{"formula": "two-atom system of uncharged Zr and Pd in free space", "case": "collision treated classically, repulsive wall only, lowest state found, as a function of relative translational energy", "xc": "scalar-relativistic r²SCAN", "remark": "not checked against measurements", "diffusion cross-section Q⁽¹⁾ at E = 100 eV [Å²]": 4.57, "diffusion cross-section Q⁽¹⁾ at E = 300 eV [Å²]": 3.03, "diffusion cross-section Q⁽¹⁾ at E = 1000 eV [Å²]": 1.77, "diffusion cross-section Q⁽¹⁾ at E = 3000 eV [Å²]": 0.942}
{"formula": "two-atom system of uncharged Mo and Tc in free space", "case": "collision treated classically, repulsive wall only, lowest state found, as a function of relative translational energy", "xc": "scalar-relativistic CCSD(T)", "remark": "not checked against measurements; less sure, as one determinant describes the pair poorly", "diffusion cross-section Q⁽¹⁾ at E = 100 eV [Å²]": 4.34, "diffusion cross-section Q⁽¹⁾ at E = 300 eV [Å²]": 2.96, "diffusion cross-section Q⁽¹⁾ at E = 1000 eV [Å²]": 1.75, "diffusion cross-section Q⁽¹⁾ at E = 3000 eV [Å²]": 0.931}
{"formula": "two-atom system of uncharged H and Pt in free space", "case": "collision treated classically, repulsive wall only, lowest state found, as a function of relative translational energy", "xc": "scalar-relativistic Hartree-Fock", "remark": "not checked against measurements", "diffusion cross-section Q⁽¹⁾ at E = 100 eV [Å²]": 1.17, "diffusion cross-section Q⁽¹⁾ at E = 300 eV [Å²]": 0.595, "diffusion cross-section Q⁽¹⁾ at E = 1000 eV [Å²]": 0.233, "diffusion cross-section Q⁽¹⁾ at E = 3000 eV [Å²]": 0.0860}
{"formula": "two-atom system of uncharged Si and V in free space", "case": "collision treated classically, repulsive wall only, lowest state found, as a function of relative translational energy", "xc": "scalar-relativistic r²SCAN", "remark": "not checked against measurements", "diffusion cross-section Q⁽¹⁾ at E = 100 eV [Å²]": 3.08, "diffusion cross-section Q⁽¹⁾ at E = 300 eV [Å²]": 1.82, "diffusion cross-section Q⁽¹⁾ at E = 1000 eV [Å²]": 0.817, "diffusion cross-section Q⁽¹⁾ at E = 3000 eV [Å²]": 0.365}
{"formula": "two-atom system of uncharged As and Rb in free space", "case": "collision treated classically, repulsive wall only, lowest state found, as a function of relative translational energy", "xc": "scalar-relativistic CCSD(T)", "remark": "not checked against measurements", "diffusion cross-section Q⁽¹⁾ at E = 100 eV [Å²]": 4.54, "diffusion cross-section Q⁽¹⁾ at E = 300 eV [Å²]": 2.72, "diffusion cross-section Q⁽¹⁾ at E = 1000 eV [Å²]": 1.45, "diffusion cross-section Q⁽¹⁾ at E = 3000 eV [Å²]": 0.762}
{"formula": "two-atom system of uncharged Mg and Lu in free space", "case": "collision treated classically, repulsive wall only, lowest state found, as a function of relative translational energy", "xc": "scalar-relativistic MP2", "remark": "not checked against measurements", "diffusion cross-section Q⁽¹⁾ at E = 100 eV [Å²]": 3.82, "diffusion cross-section Q⁽¹⁾ at E = 300 eV [Å²]": 2.18, "diffusion cross-section Q⁽¹⁾ at E = 1000 eV [Å²]": 1.11, "diffusion cross-section Q⁽¹⁾ at E = 3000 eV [Å²]": 0.560}
{"formula": "Ge + Ge system (two neutral atoms in free space)", "case": "collision treated classically, repulsive wall only, lowest state found, as a function of relative translational energy", "xc": "scalar-relativistic CCSD(T)", "remark": "not checked against measurements", "diffusion cross-section Q⁽¹⁾ at E = 100 eV [Å²]": 3.67, "diffusion cross-section Q⁽¹⁾ at E = 300 eV [Å²]": 2.34}
{"formula": "two-atom system of uncharged N and Na in free space", "case": "collision treated classically, repulsive wall only, lowest state found, as a function of relative translational energy", "xc": "scalar-relativistic r²SCAN", "remark": "not checked against measurements", "diffusion cross-section Q⁽¹⁾ at E = 100 eV [Å²]": 1.60, "diffusion cross-section Q⁽¹⁾ at E = 300 eV [Å²]": 0.828, "diffusion cross-section Q⁽¹⁾ at E = 1000 eV [Å²]": 0.349, "diffusion cross-section Q⁽¹⁾ at E = 3000 eV [Å²]": 0.123}
{"formula": "two-atom system of uncharged Mg and Hg in free space", "case": "collision treated classically, repulsive wall only, lowest state found, as a function of relative translational energy", "xc": "scalar-relativistic Hartree-Fock", "remark": "not checked against measurements", "diffusion cross-section Q⁽¹⁾ at E = 100 eV [Å²]": 4.06, "diffusion cross-section Q⁽¹⁾ at E = 300 eV [Å²]": 2.45, "diffusion cross-section Q⁽¹⁾ at E = 1000 eV [Å²]": 1.25, "diffusion cross-section Q⁽¹⁾ at E = 3000 eV [Å²]": 0.624}
{"formula": "two-atom system of uncharged Xe and Re in free space", "case": "collision treated classically, repulsive wall only, lowest state found, as a function of relative translational energy", "xc": "scalar-relativistic LDA", "remark": "not checked against measurements", "diffusion cross-section Q⁽¹⁾ at E = 100 eV [Å²]": 5.83, "diffusion cross-section Q⁽¹⁾ at E = 300 eV [Å²]": 3.79, "diffusion cross-section Q⁽¹⁾ at E = 1000 eV [Å²]": 2.17, "diffusion cross-section Q⁽¹⁾ at E = 3000 eV [Å²]": 1.22}
{"formula": "two-atom system of uncharged V and La in free space", "case": "collision treated classically, repulsive wall only, lowest state found, as a function of relative translational energy", "xc": "scalar-relativistic ωB97M-V", "remark": "not checked against measurements", "diffusion cross-section Q⁽¹⁾ at E = 100 eV [Å²]": 4.33, "diffusion cross-section Q⁽¹⁾ at E = 300 eV [Å²]": 2.74, "diffusion cross-section Q⁽¹⁾ at E = 1000 eV [Å²]": 1.47, "diffusion cross-section Q⁽¹⁾ at E = 3000 eV [Å²]": 0.773}
{"formula": "an isolated pair of neutral Hf and Pb atoms", "case": "lowest electronic state found, classical scattering by the repulsive part of the potential, by centre-of-mass energy", "xc": "scalar-relativistic r²SCAN", "remark": "not checked against measurements", "diffusion cross-section Q⁽¹⁾ at E = 100 eV [Å²]": 5.94, "diffusion cross-section Q⁽¹⁾ at E = 300 eV [Å²]": 3.86, "diffusion cross-section Q⁽¹⁾ at E = 1000 eV [Å²]": 2.26, "diffusion cross-section Q⁽¹⁾ at E = 3000 eV [Å²]": 1.32}
{"formula": "two-atom system of uncharged F and Mg in free space", "case": "collision treated classically, repulsive wall only, lowest state found, as a function of relative translational energy", "xc": "scalar-relativistic ωB97M-V", "remark": "not checked against measurements", "diffusion cross-section Q⁽¹⁾ at E = 100 eV [Å²]": 2.10, "diffusion cross-section Q⁽¹⁾ at E = 300 eV [Å²]": 1.02, "diffusion cross-section Q⁽¹⁾ at E = 1000 eV [Å²]": 0.431, "diffusion cross-section Q⁽¹⁾ at E = 3000 eV [Å²]": 0.169}
{"formula": "an isolated pair of neutral H and Ga atoms", "case": "lowest electronic state found, classical scattering by the repulsive part of the potential, by centre-of-mass energy", "xc": "scalar-relativistic ωB97M-V", "remark": "not checked against measurements", "diffusion cross-section Q⁽¹⁾ at E = 100 eV [Å²]": 0.807, "diffusion cross-section Q⁽¹⁾ at E = 300 eV [Å²]": 0.359, "diffusion cross-section Q⁽¹⁾ at E = 1000 eV [Å²]": 0.130, "diffusion cross-section Q⁽¹⁾ at E = 3000 eV [Å²]": 0.0403}
{"formula": "two-atom system of uncharged Mg and K in free space", "case": "collision treated classically, repulsive wall only, lowest state found, as a function of relative translational energy", "xc": "scalar-relativistic Hartree-Fock", "remark": "not checked against measurements", "diffusion cross-section Q⁽¹⁾ at E = 100 eV [Å²]": 3.27, "diffusion cross-section Q⁽¹⁾ at E = 300 eV [Å²]": 1.62, "diffusion cross-section Q⁽¹⁾ at E = 1000 eV [Å²]": 0.720, "diffusion cross-section Q⁽¹⁾ at E = 3000 eV [Å²]": 0.298}
{"formula": "two-atom system of uncharged Sc and Ba in free space", "case": "collision treated classically, repulsive wall only, lowest state found, as a function of relative translational energy", "xc": "scalar-relativistic r²SCAN", "remark": "not checked against measurements", "diffusion cross-section Q⁽¹⁾ at E = 100 eV [Å²]": 4.88, "diffusion cross-section Q⁽¹⁾ at E = 300 eV [Å²]": 2.93, "diffusion cross-section Q⁽¹⁾ at E = 1000 eV [Å²]": 1.48, "diffusion cross-section Q⁽¹⁾ at E = 3000 eV [Å²]": 0.754}
{"formula": "two-atom system of uncharged I and Bi in free space", "case": "collision treated classically, repulsive wall only, lowest state found, as a function of relative translational energy", "xc": "scalar-relativistic PBE0", "remark": "not checked against measurements", "diffusion cross-section Q⁽¹⁾ at E = 100 eV [Å²]": 6.42, "diffusion cross-section Q⁽¹⁾ at E = 300 eV [Å²]": 4.14, "diffusion cross-section Q⁽¹⁾ at E = 1000 eV [Å²]": 2.40, "diffusion cross-section Q⁽¹⁾ at E = 3000 eV [Å²]": 1.33}
{"formula": "two-atom system of uncharged Be and C in free space", "case": "collision treated classically, repulsive wall only, lowest state found, as a function of relative translational energy", "xc": "scalar-relativistic Hartree-Fock", "remark": "not checked against measurements", "diffusion cross-section Q⁽¹⁾ at E = 100 eV [Å²]": 0.937, "diffusion cross-section Q⁽¹⁾ at E = 300 eV [Å²]": 0.390, "diffusion cross-section Q⁽¹⁾ at E = 1000 eV [Å²]": 0.131, "diffusion cross-section Q⁽¹⁾ at E = 3000 eV [Å²]": 0.0367}
{"formula": "two-atom system of uncharged Cu and Tc in free space", "case": "collision treated classically, repulsive wall only, lowest state found, as a function of relative translational energy", "xc": "scalar-relativistic LDA", "remark": "not checked against measurements", "diffusion cross-section Q⁽¹⁾ at E = 100 eV [Å²]": 3.84, "diffusion cross-section Q⁽¹⁾ at E = 300 eV [Å²]": 2.45, "diffusion cross-section Q⁽¹⁾ at E = 1000 eV [Å²]": 1.39, "diffusion cross-section Q⁽¹⁾ at E = 3000 eV [Å²]": 0.755}
{"formula": "an isolated pair of neutral He and Te atoms", "case": "lowest electronic state found, classical scattering by the repulsive part of the potential, by centre-of-mass energy", "xc": "scalar-relativistic CCSD(T)", "remark": "not checked against measurements", "diffusion cross-section Q⁽¹⁾ at E = 100 eV [Å²]": 1.82, "diffusion cross-section Q⁽¹⁾ at E = 300 eV [Å²]": 0.918, "diffusion cross-section Q⁽¹⁾ at E = 1000 eV [Å²]": 0.369, "diffusion cross-section Q⁽¹⁾ at E = 3000 eV [Å²]": 0.138}
{"formula": "an isolated pair of neutral H and Re atoms", "case": "lowest electronic state found, classical scattering by the repulsive part of the potential, by centre-of-mass energy", "xc": "scalar-relativistic r²SCAN", "remark": "not checked against measurements", "diffusion cross-section Q⁽¹⁾ at E = 100 eV [Å²]": 1.19, "diffusion cross-section Q⁽¹⁾ at E = 300 eV [Å²]": 0.586, "diffusion cross-section Q⁽¹⁾ at E = 1000 eV [Å²]": 0.227, "diffusion cross-section Q⁽¹⁾ at E = 3000 eV [Å²]": 0.0841}
{"formula": "two-atom system of uncharged Mn and Hg in free space", "case": "collision treated classically, repulsive wall only, lowest state found, as a function of relative translational energy", "xc": "scalar-relativistic ωB97M-V", "remark": "not checked against measurements", "diffusion cross-section Q⁽¹⁾ at E = 100 eV [Å²]": 4.70, "diffusion cross-section Q⁽¹⁾ at E = 300 eV [Å²]": 2.88, "diffusion cross-section Q⁽¹⁾ at E = 1000 eV [Å²]": 1.61, "diffusion cross-section Q⁽¹⁾ at E = 3000 eV [Å²]": 0.890}
{"formula": "two-atom system of uncharged He and Y in free space", "case": "collision treated classically, repulsive wall only, lowest state found, as a function of relative translational energy", "xc": "scalar-relativistic Hartree-Fock", "remark": "not checked against measurements", "diffusion cross-section Q⁽¹⁾ at E = 100 eV [Å²]": 1.70, "diffusion cross-section Q⁽¹⁾ at E = 300 eV [Å²]": 0.819, "diffusion cross-section Q⁽¹⁾ at E = 1000 eV [Å²]": 0.308, "diffusion cross-section Q⁽¹⁾ at E = 3000 eV [Å²]": 0.105}
{"formula": "two-atom system of uncharged Rb and Ru in free space", "case": "collision treated classically, repulsive wall only, lowest state found, as a function of relative translational energy", "xc": "scalar-relativistic ωB97M-V", "remark": "not checked against measurements", "diffusion cross-section Q⁽¹⁾ at E = 100 eV [Å²]": 4.68, "diffusion cross-section Q⁽¹⁾ at E = 300 eV [Å²]": 3.02, "diffusion cross-section Q⁽¹⁾ at E = 1000 eV [Å²]": 1.68, "diffusion cross-section Q⁽¹⁾ at E = 3000 eV [Å²]": 0.873}